Computed values

ωB97M-V/SMD//B3LYP-D4 run on rupture of the silicon–oxygen bond of the low-k organosilicate model compound Si(CH3)(OH)2-OSiH3 by the F⁻ anion in an aqueous medium, associative pathway, 6 additional explicit waters, etchant concentration 1 mol/L (remark: this method missed its lab check) finished: reactant complex (RC) electronic energy relative to infinitely separated reactants = -65.4 kJ mol⁻¹, ΔE_elec of TS1 (Si-F formation) vs. separated reactants = -26.9 kJ mol⁻¹, electronic energy of INT (adduct) relative to infinitely separated reactants = -39.1 kJ mol⁻¹, electronic energy ΔE of the second TS (rupture of the Si–O bond) measured from the separated reactants = -13.7 kJ mol⁻¹, electronic energy change from the isolated reactants to the product complex = -37.9 kJ mol⁻¹
HSE06-D3(BJ)//r²SCAN+rVV10 run on adsorbate-free c(4×4)β GaAs(001), reaction GeH4(g) → GeH3* + H* (dissociative adsorption) at the two atoms of one dimer (bare As and bare As), middle dimer of the dimer group, 1.28 nm² slab cell (remark: r2SCAN+rVV10 missed its lab check on barriers) finished: activation energy from the adsorbed state = 1.68 eV, transition-state energy relative to the separated reactants = 1.30 eV, overall energy barrier (largest rise from any state to a later one) = 1.68 eV
harmonic transition-state theory on r²SCAN+rVV10//rev-vdW-DF2 run on dissociation of adsorbed AlH(CH3)2 into adsorbed AlH(CH3) and CH3 on the Al-terminated Ni2Al3(10-11) surface (remark: the same calculation in rev-vdW-DF2 missed its lab check on barriers) finished: decadic logarithm of the forward rate coefficient in s⁻¹ at 200 °C = 11.1, decadic logarithm of the forward rate coefficient in s⁻¹ at 300 °C = 11.2, decadic logarithm of the forward rate coefficient in s⁻¹ at 400 °C = 11.3, lg(k_rev/s⁻¹) at 300 °C, site-normalised, unit coverages = 6.2, log10 of the reactive sticking probability at 300 °C = 0.0
rev-vdW-DF2 run on adsorbed H2Se on the clean (001) surface of C54-TiSi2, coverage 0.64 per nm², reacted: split into SeH (on Si and Ti) and H (on Si and Ti), 1 Se-H bond opened (remark: not checked against measurements; the thin slab distorts; the surface is metastable, as it has a lower form; other products may be lower) finished: reactive adsorption energy from the gas (negative if exothermic) = -1.91 eV
PBEsol ΔSCF on HSE06 geometries run on a-Al2O3 on a-In3GaZn2O8, O atom (bonded to 3 Al at 1.77 to 1.81 Å; 2.7 Å from the defect's centre; 1.1 Å into the amorphous Al2O3 from the interface) at an O vacancy (charge +2; 1.1 Å into the amorphous In3GaZn2O8 from the interface) in a stack (remark: atoms' shifts narrowly missed their lab check; one small model of the interface; includes a wider rearrangement of the stack) finished: O 1s core-level shift (CLS) referenced to the same atom in the defect-free cell = 0.77 eV, O 1s binding-energy shift excluding final-state screening, vs. the same atom with no defect = 0.75 eV, final-state term of ΔE_B(O 1s) relative to the same atom in the defect-free model = 0.02 eV
r²SCAN molecular dynamics run on fluorinated monoclinic HfO2(-111) with 18.3 × 10¹⁴ F atoms/cm², one impact of a neutral 50 eV Ar atom, incident 75° off normal, on a line 0.66 Å from F 1.8 Å above the top and 1.29 Å from F 1.0 Å above the top, slab at 0 K, depth measured down from the highest host atom, negative above it (remark: one trajectory, not a mean) finished: projectile nearest-neighbour distance after 26 fs = 2.66 Å, projectile nearest-neighbour distance after 30.1 fs = 2.51 Å, projectile nearest-neighbour distance after 46.9 fs = 2.14 Å, projectile nearest-neighbour distance after 54.7 fs = 1.49 Å, projectile nearest-neighbour distance after 61.7 fs = 2.04 Å, projectile nearest-neighbour distance after 77.5 fs = 2.69 Å
DD-r²SCAN + one-dimensional multiphonon theory with HSE06 coupling run on zircon (ZrSiO4), missing O atom (VO), net magnetization 0 μB (q = 0), 1 μB (q = -1) (remark: from an extrapolated curve; such values missed their lab check badly, and real capture can be far faster) finished: direct multiphonon electron capture cross-section at room temperature, charge state 0 = 2.6e-15 cm²
HISS run on GaN (gallium mononitride), Li–O defect pair (LiGa–ON), net magnetization 2 μB (q = +1), 1 μB (q = 0) (remark: such values missed their lab check) finished: photon energy of vertical emission on electron capture at charge +1, if radiative = 2.55 eV, optical ionization energy (vertical) for hole detrapping from charge +1 = 1.51 eV
HSE06 on r²SCAN geometries run on amorphous In-Ga-Zn oxide (In:Ga:Zn = 1:4:1), O atom (bonded to 2 In, 1 Ga and 1 Zn; to 1 In, 1 Ga and 1 Zn without the defect; 2.68 Å from the defect) at an O vacancy holding two H (charge +2; as one H on metal and a hydroxyl; the missing O was bonded to 1 In, 1 Ga and 2 Zn; nearest metals Zn at 1.9 Å, Zn at 2.0 Å, Ga at 2.2 Å, In at 2.4 Å and Ga at 3.5 Å) (remark: such values missed their lab check; a learned potential made the glass; the structure isn't a minimum in HSE06; the sign means little, as η is near 1) finished: ¹⁷O quadrupolar coupling constant C_Q = 4.02 MHz
r²SCAN with half a core hole run on amorphous InGaZnO4 of low density (5.53 g/cm³), O atom (neighbours Ga at 1.81 Å (which has 4 O), In at 2.11 Å (6 O), In at 2.34 Å (5 O); 3.36 Å from the defect) at an O vacancy (charge +2; the missing O was bonded to 1 Ga and 2 Zn; nearest metals Zn at 2.3 Å, Ga at 2.3 Å, Ga at 3.0 Å, Zn at 3.2 Å and Ga at 3.8 Å) (remark: such values missed their lab check; a learned potential made the glass; includes a lasting rearrangement of the glass) finished: O K-edge absorption onset shift relative to the same atom without the defect = -0.16 eV, change in oxygen K-edge X-ray absorption centroid energy from that of the same atom without the defect = 0.15 eV
GGA-PBEsol run on β-Si3N4(0001) surface terminated with 6.0 NH2 and 6.0 NH per nm², band of the wag of NH2 bonded to Hf and Si (the 4th highest in wavenumber of 4 such; one mode per cell) at the reacting site after the step N-H* + HfBr4 → N-HfBr3* + HBr, computational cell 1.5 nm² in area (remark: not checked against measurements; the product may have lower forms; less sure, as it couples to atoms that were held; rough, from few k-points) finished: in-plane IR intensity per cell (x + y) = 110 km/mol
optB88-vdW//rev-vdW-DF2 run on the reaction H2O* → OH* + H* on Si-terminated IrSi(011) (axes b < a < c) precovered with 5.1 OH per nm², 1.57 nm² cell (remark: the same calculation in rev-vdW-DF2 missed its lab check on clean surfaces' barriers; the layer rearranges into a higher form than its reference, and a lower one may exist) finished: reverse activation energy relative to the separately adsorbed products = 0.99 eV